polar Pca2₁ phase of ZrO₂ with 3.12 cat.% Mg and compensating vacancies on 1.56% of O sites, (111)-oriented film at +2% epitaxial strain, biaxial, one Zr₃₁MgO₆₃ special quasirandom structure, uniform switching in which polar layers become spacers and vice versa by r2SCAN meta-GGA (remark: not checked against measurements) → ferroelectric switching barrier 26.9 meV per formula unit, ΔE(reversed − initial), same dopant site occupancy 12.8 meV per formula unit, half of the polarisation reversal 2P_s along the c-axis 41.1 μC/cm2
a-SiC:H with 42 at.% H (modeled as Si₄₀C₄₄H₆₀), reaction Si-Si + H2O → Si-OH + H-Si of one molecule with one Si-Si bond, at one 2.39 Å bond picked for a low transition state, with the attacked Si bonded to 2 C and 2 Si, and the leaving Si to 1 H, 2 C and 1 Si at angles of 98°, 116° and 116° to the bond by r2SCAN+rVV10 (remark: the glass is a bond-switching model) → ΔE_ZPE (free gas + empty glass → pre-reactive complex) 0.05 eV, zero-point energy (ZPE) contribution to the transition state energy, referenced to the isolated molecule and the empty glass -0.01 eV, zero-point contribution to the energy of reaction (referenced to the isolated molecule and pristine glass) 0.05 eV
atomically adsorbed chlorine on bare β-Mo₂N(001), surface coverage 0.69 /nm² by vdW-DF2 (remark: the same calculation in r2SCAN+rVV10 missed its lab check; the surface is metastable, as it has a lower form; a bond of the surface opens) → adsorption energy, defined as E(adsorbate/surface) − E(surface) − E(free adsorbate) -4.00 eV, E_ads (vs. ½ Cl₂) -2.86 eV
aniline adsorbed on Ge(100)-(2×1), with one Cl on each dimer atom, intact molecule, surface coverage 0.78 nm^-2 by r2SCAN+rVV10 → surface deformation energy 1.23 eV, energy cost of distorting the adsorbate from its free geometry to its adsorbed geometry 0.08 eV, interaction energy (E_int) of the distorted fragments, adsorbate and surface -1.73 eV, non-local van der Waals contribution to the adsorption energy -0.45 eV
clean tungsten (110) surface, HfCl4 adsorbed on a full inhibitor layer of (dimethylamino)trimethylsilane (bound by SiMe3(NMe2) → SiC5H14N* + ½ H2; 2.0 per nm²), less one molecule per cell,, surface cell area 1.48 nm², p = 10 Pa by transition-state theory on optB88-vdW//r2SCAN+rVV10 (remark: not checked against measurements; with estimated vibrations) → log10 of the equilibrium fractional coverage by the intact molecule at 250 °C, ignoring reactions 0.0
the gas-phase protolysis SiF4 + HI → SiF3I + HF by r2SCAN-D4//ωB97X-D3(BJ) → enthalpy change of the reaction at 298 K 83.6 kJ/mol
Re [P6₃/mmc, no. 194], substitutional Se solute on the Re site at the (0001) deformation fault (I2) by RPBE on r2SCAN geometries (remark: not checked against measurements; the reference site may not be converged) → segregation energy at the site closest to the fault plane (negative = bound) 0.200 eV, E_seg at the most stable site near the fault, negative for binding -0.074 eV
I adlayer on PtSi(011) with Si termination, indexed with b < a < c, surface cell area 1.58 nm² by rev-vdW-DF2 (remark: lies above a mixture of thinner and denser layers in rev-vdW-DF2) → work function at an adsorbate density of 8.9 nm⁻² 4.82 eV, Bader net charge per adsorbed species (mean) at 8.9/nm² -0.21 e
bare (010) surface of β-Ga₂O₃, reaction Ga* + 3 HCl(g) + pyridine(g) → Ga vacancy holding 3 H + GaCl3(py)(g) (py = pyridine) at a top Ga atom (originally bonded to 3 O), 1.37 nm² surface cell by rev-vdW-DF2//r2SCAN+rVV10 (remark: not checked against measurements; the surface is metastable, as it has a lower form) → energy change of the overall reaction per etched atom -5.14 eV
gaseous RhH2Cl⁺, rearranged, cation of: chlorodihydridorhodium by ωB97M-V//ωB97X-D3(BJ) (remark: a ground state's spin is unsure) → spin multiplicity of the lowest electronic state 2
TaC [Fm-3m], interstitial O, under 1 bar of O2, if no compound forms by r2SCAN meta-GGA (remark: not checked against measurements) → base-10 logarithm of the solid solubility of oxygen at 100 °C in atoms per matrix atom -31.9, base-10 logarithm of the solid solubility of oxygen at 400 °C in atoms per matrix atom -19.6, base-10 logarithm of the solid solubility of oxygen at 800 °C in atoms per matrix atom -13.9
the gas-phase reaction SiCl3(CH2CH2CH3) + SiH3OH → SiCl2(OSiH3)(CH2CH2CH3) + HCl, second reactant: a molecular model of a lone silanol, in its smallest model; surface modeled: silica by ωB97X-D3(BJ) → activation entropy ΔS‡ at 298 K and 1 bar for the singlet pathway from isolated reactants -185.6 J/(mol K), ZPE contribution to ΔH‡ relative to the separated reactants on the singlet surface 2.8 kJ/mol
Br substituting for one Pt atom at a depth of 4.6 Å in Pt(111) by r2SCAN+rVV10 on rescaled rev-vdW-DF2 geometries (remark: the same calculation in rev-vdW-DF2 missed its lab check on pure metals) → reaction energy for substituting Br for Pt, consuming HBr(g) and yielding ½ H₂(g) and Pt(s) 3.26 eV
wurtzite InN [P63mc], Al on In's site, neutral, 1e20 defects/cm³, averaged over directions by r2SCAN + T-matrix and Boltzmann transport (remark: this method missed its lab check) → lattice thermal conductivity κL at 300 K for a boundary mean free path of 20 nm 9.88 W/m·K, lattice thermal conductivity κL at 300 K for a boundary mean free path of 100 nm 21.5 W/m·K, lattice thermal conductivity κL at 300 K for a boundary mean free path of 1000 nm 41.3 W/m·K
a free-standing (101) film of 6 cation layers cut from rutile (P42/mnm) SnO2, at +2% biaxial strain, bare by one-shot HSE06 on r2SCAN+rVV10 orbitals and geometries (remark: not checked against measurements; a one-shot gap may be too wide; the k-mesh can miss a band edge) → Eea averaged over the two sides 6.18 eV, calculated electronic band gap (counting any surface states) 2.11 eV
an O vacancy holding one H in amorphous In-Ga-Zn oxide (In:Ga:Zn = 2:3:1), charge +1, with H bonded to Ga at 1.74 Å, In at 1.92 Å, and 2.59 Å from the nearest O by r2SCAN meta-GGA (remark: a learned potential made the glass; this method's wavenumbers just missed their lab check) → highest-frequency H vibrational mode (harmonic) 1365 cm⁻¹, Bader net charge on hydrogen -0.48 e
Ni₃La₂ [Cmce, no. 64], r²SCAN geometry, a < c < b setting by DFT (PBEsol) → specific Sharvin conductance, (111) plane 0.451 ×10¹⁵ S/m²
MoCl₃* → MoCl₂* + Cl* on Mo(111) by optB88-vdW//rev-vdW-DF2 (remark: the same calculation in rev-vdW-DF2 missed its lab check) → energy barrier for the surface reaction from the adsorbed initial state 0.21 eV
monoclinic (P21/c) Hf0.5Zr0.5O2 with Sn on 6.25% of the cation sites, clamped to the polar phase's (001) plane at 0% biaxial strain, in its own lowest orientation, one quasi-random Hf15Zr15Sn2O64 cell by DFT (PBEsol) (remark: not checked against measurements) → shortest pseudocubic lattice parameter 5.033 Å, length of the middle pseudocubic axis 5.248 Å, longest pseudocubic lattice constant 5.270 Å
adsorbate-free Ru(0001), reaction HfCl4 → HfCl3* + Cl* (dissociative adsorption), 1.01 nm² surface cell by rev-vdW-DF2//r2SCAN+rVV10 (remark: r2SCAN+rVV10 missed its lab check on barriers) → activation barrier relative to the adsorbed state 0.04 eV, saddle-point energy relative to the separated reactants -2.36 eV, activation energy of the reverse reaction 0.04 eV
bare wurtzite ZnO(10-10), ordered monolayer of the thiol C4H10S (R-SH → RS* + H*, R = butyl, H* on a surface anion), packing density 2.98 molecules/nm², 1 per supercell by rev-vdW-DF2 (remark: this kind of calculation missed its lab check; such tilts were far too large) → tilt angle of the tails relative to the surface normal 93 degrees
Cu [Fm3̄m, no. 225], C_i–F_Cu defect pair, 108-atom host supercell by PBEsol on rescaled r2SCAN geometries (remark: not checked against measurements; only an order of magnitude, with no vibrational entropy) → equilibrium log₁₀[c_pair/(c1 c2)] in dilute solution at 100 °C (c1 and c2 for unpaired atoms, all concentrations per host atom) 2.8, equilibrium log₁₀[c_pair/(c1 c2)] in dilute solution at 400 °C (c1 and c2 for unpaired atoms, all concentrations per host atom) 1.6
OH/H-terminated Si₀.₅Ge₀.₅(100) (OH on Si and H on Ge in each dimer, alternating sides of the row), etch step (*Ge)(*GeH)(*Si)Si(OH) + H2O(g) → (*Ge)(*Si)Si(OH)2 + *GeH2 (H2O breaking the Si-Ge dimer bond), initial coordination shell of Si: O at 1.66 Å, Si at 2.36 Å, two Ge at 2.40 and 2.46 Å, rupture of the 2.46 Å bond, supercell area 1.22 nm² by r2SCAN+rVV10 (remark: one random arrangement of the alloy) → Si-O distance at the transition state (a bond that the reaction forms) 1.88 Å, Ge-H distance at the transition state (a bond that the reaction forms) 2.35 Å, scissile O–H bond length in the transition structure 0.99 Å, scissile Si–Ge bond length in the transition structure 3.10 Å
ordered PbZr₀.₅Ti₀.₅O₃ [R3m, no. 160], Si_{Zr} by r2SCAN with HSE06 band edges (remark: the host's gap is unsure; the carriers probably lie mostly on the host's atoms) → (2+/0) charge transition level above the VBM 0.46 eV, (2+/0) charge transition level below the CBM 3.42 eV
silicon dangling bond with three silicon back bonds near the interface of lanthanum-doped HfO₂ on SiO₂/Si(001), 0.7 Å into the Si from interface 4, the lower (001) face of Si against SiO2, Fermi level at the VBM of Si, against H2 molecules by HSE06 hybrid DFT (remark: one site in one model; not checked against measurements) → E_form(q = +1) with respect to the H-passivated site 0.78 eV, E_form(q = 0) with respect to the H-passivated site 0.92 eV, E_form(q = -1) with respect to the H-passivated site 1.97 eV
gas-phase ion-pair formation e⁻ + pyrazole → C3H3N2⁺ (SMILES C1=C[N]N=C1) + H⁻ + e⁻ by ωB97M-V//ωB97X-D3(BJ) (remark: not checked against measurements) → thermochemical threshold at 0 K 13.37 eV
amorphous In2O3, O atom (bonded to 3 In; 2.75 Å from the defect) at an O vacancy holding two H (charge 0; as two H on metals; the missing O was bonded to 4 In; nearest metals In at 1.8 Å, In at 2.4 Å, In at 2.5 Å, In at 3.1 Å and In at 3.7 Å) by r2SCAN meta-GGA (remark: such values missed their lab check; a learned potential made the glass) → ¹⁷O quadrupole coupling C_Q (eQV_zz/h) 4.72 MHz, quadrupolar asymmetry 0.68
gaseous Ru(allyl)⁺, triplet, cation of: (allyl)ruthenium by ωB97X-D3(BJ) → zero-point energy 1.935 eV
Pt(MeCp)Me3 adsorbed on amorphous Al2O3 with 7.2 OH per nm², intact molecule, surface coverage 0.90 nm^-2 by r2SCAN+rVV10 (remark: one small patch, and a learned potential made the glass; the surface is metastable, as it has a lower form) → min. nonbonded d(H···Al), H in adsorbate, Al in surface 2.98 Å, largest Pt-C bond length change upon adsorption -0.016 Å
step in which adsorbed Al(CH₃)₃Cl and adsorbed RhCl₂ react to give adsorbed Al(CH₃)₂Cl and adsorbed Rh(CH₃)Cl₂ on Al/Rh-terminated RhAl(110) by r2SCAN+rVV10//rev-vdW-DF2 (remark: the same calculation in rev-vdW-DF2 missed its lab check; a pose with a barely broken bond is lower; the saddle is only one stage's, and another may be higher; DFT didn't follow the whole path) → activation barrier with respect to the separately adsorbed reactants 0.80 eV
amorphous indium-zinc oxide (1:1 In:Zn), O atom (bonded to 4 In; 2.87 Å from the defect) at an O vacancy holding one H (charge +1; as H on metal; the missing O was bonded to 4 In; nearest metals In at 2.1 Å, In at 2.1 Å, In at 2.4 Å, In at 2.5 Å and In at 3.6 Å) by LAK on r2SCAN geometries (remark: such values missed their lab check; a learned potential made the glass) → ¹⁷O quadrupole coupling C_Q (eQV_zz/h) 3.13 MHz
wurtzite Al₀.₇₅Sc₀.₂₅N:Si with 6.25% cation-site substitution and 2.08% of cation sites vacant for charge compensation, (0001) film, +1% epitaxial strain, one Al₃₂Sc₁₂Si₃N₄₈ SQS supercell by r2SCAN meta-GGA (remark: not checked against measurements) → longitudinal wave velocity along the c axis at constant electric displacement 9.09 km s⁻¹